| Compound | Space group | System | Method | Result |
|---|---|---|---|---|
| TiIrSi2 | P21/m | neutral Ti-on-Si antisite (6-fold site), 32-atom cell | TPSS | density of states within about 0.4 eV of the Fermi level 0.542 states/eV per atom |
| cubic KNaSe | F-43m, No. 216 | - | DFT (r2SCAN) | bulk modulus 21 GPa |